tetragonal NiAu3 (P4/mmm) by DFT-PBEsol → density of electronic states g(E) within roughly 0.2 eV on either side of the Fermi level 0.553 states/eV per atom, Fermi-surface average of vF 5.296 10⁵ m/s
tetragonal Sr3MgIn2 (110) surface (P4/mmm), 5.7 Å slab by N12 → density of electronic states g(E) within roughly 0.2 eV on either side of the Fermi level 1.050 states/eV per atom
tetragonal Ba2SnBi2 (100) surface (P4/mbm), 21.0 Å slab by hybrid DFT (HSE06) (remark: doubtful) → density of electronic states g(E) within roughly 0.2 eV on either side of the Fermi level 0.327 states/eV per atom
TaAlN2 (P3m1) by AM05 → density of electronic states g(E) within roughly 0.2 eV on either side of the Fermi level 0.497 states/eV per atom, Fermi-surface average of vF 3.186 10⁵ m/s
tetragonal TiRhCu (110) surface (I4mm), 8.9 Å slab by r2SCAN+SOC → density of electronic states g(E) within roughly 0.2 eV on either side of the Fermi level 0.790 states/eV per atom
cubic HfPdAgIn (110) surface (F-43m), 11.6 Å slab by MGGAC → density of electronic states g(E) within roughly 0.2 eV on either side of the Fermi level 0.576 states/eV per atom
Au2Al, (001) film, about 11 Å thick by DFT (LDA) → density of electronic states g(E) within roughly 0.2 eV on either side of the Fermi level 0.306 states/eV per atom
monoclinic CoNi2Si6 (100) surface (C2/m), 7.6 Å slab by r2SCAN+rVV10 → density of electronic states g(E) within roughly 0.2 eV on either side of the Fermi level 0.237 states/eV per atom